Calculated properties

[DFT-PBEsol] rutile TiO₂ with 1 Ti replaced by Y and 1 interstitial hydrogen in a supercell of 16 formula units, most stable configuration found, cell and ions fully relaxed, P1 symmetry, ideal rutile axes (a ≤ b) (remark: the same calculation in PBEsol on the r2SCAN+rVV10 structure missed its lab check; the rutile cell can't hold a distortion that may lower it): optical dielectric constant ε_opt (E ∥ a) = 6.78, high-frequency relative permittivity ε_∞ in the b direction = 6.81, ε_∞ (E ∥ c) = 7.97
[DFT (LDA)] anatase-phase TiO₂ with 1 Ba substituted for Ti and 1 O atom removed in a cell of 12 formula units, lowest-energy configuration found, zero stress, space group P1, axes of the ideal anatase cell with a ≤ b (remark: the same calculation in PBEsol on the r2SCAN+rVV10 structure missed its lab check; the anatase cell is partly reconstructed): optical dielectric constant ε_opt (E ∥ a) = 6.11, high-frequency relative permittivity ε_∞ in the b direction = 6.31, ε_∞ (E ∥ c) = 5.72
[PBEsol on r²SCAN+rVV10 geometries] anatase-phase TiO₂ with 1 Zn substituted for Ti and 1 O atom removed in a cell of 8 formula units, lowest-energy configuration found, zero stress, space group Cm, ideal anatase axes with a ≤ b (remark: this method missed its lab check): optical dielectric constant ε_opt (E ∥ a) = 6.18, high-frequency relative permittivity ε_∞ in the b direction = 5.35, ε_∞ (E ∥ c) = 5.65
[DFT (LDA)] perovskite-phase CaTiO₃ with 1 yttrium substituted for titanium and 1 hydrogen interstitial for every 8 formula units, minimum-energy configuration among those sampled, fully optimized, P1 symmetry, a ≤ b ≤ c in pseudocubic notation (remark: the same calculation in PBEsol on the r2SCAN+rVV10 structure missed its lab check): optical dielectric constant ε_opt (E ∥ a) = 5.62, high-frequency relative permittivity ε_∞ in the b direction = 5.51, ε_∞ (E ∥ c) = 5.51
[PBEsol on r²SCAN+rVV10 geometries] Ruddlesden-Popper-type Ca₂HfO₄, stress-free, space group Pbca, the ideal Ruddlesden-Popper cell's axes a ≤ b (remark: this method missed its lab check): optical dielectric constant ε_opt (E ∥ a) = 4.06, high-frequency relative permittivity ε_∞ in the b direction = 4.06, ε_∞ (E ∥ c) = 4.00
[DFT-PBEsol] perovskite polymorph of CdTiO₃, stress-free, space group Pna21, pseudocubic axes a ≤ b ≤ c (remark: the same calculation in PBEsol on the r2SCAN+rVV10 structure missed its lab check): optical dielectric constant ε_opt (E ∥ a) = 7.08, high-frequency relative permittivity ε_∞ in the b direction = 7.08, ε_∞ (E ∥ c) = 6.80
[DFT-PBEsol] anatase TiO₂ supercell of 16 formula units with 1 Sr substituting for Ti and 2 F for O, minimum-energy configuration among those examined, no residual stress, sp. gr. P4̄m2, anatase parent-cell axes (a ≤ b) (remark: the same calculation in PBEsol on the r2SCAN+rVV10 structure missed its lab check): optical dielectric constant ε_opt (E ∥ a) = 6.16, high-frequency relative permittivity ε_∞ in the b direction = 6.16, ε_∞ (E ∥ c) = 5.83
[DFT (LDA)] Ruddlesden-Popper Sr2TiO4, (001) film at -1% biaxial strain, space group I4/mmm, the ideal Ruddlesden-Popper cell's axes a ≤ b (remark: the same calculation in PBEsol on the r2SCAN+rVV10 structure missed its lab check): optical dielectric constant ε_opt (E ∥ a) = 5.18, high-frequency relative permittivity ε_∞ in the b direction = 5.18, ε_∞ (E ∥ c) = 4.83